| compound | case | functional | remark | reaction barrier measured from the adsorbed initial state [eV] | TS energy relative to isolated reactants [eV] | Ea,rev [eV] |
|---|---|---|---|---|---|---|
| hydroxylated α-cristobalite SiO₂(101) (4.9 OH/nm², single silanols) | etch step (*O)3Si(NH2) + H2O(g) → (*O)2Si(NH2)(OH) + *OH (H2O breaking the Si-O back bond), 1.63 nm² cell | RPBE//r2SCAN+rVV10 | r2SCAN+rVV10 missed its lab check on barriers | 1.79 | 1.50 | 0.34 |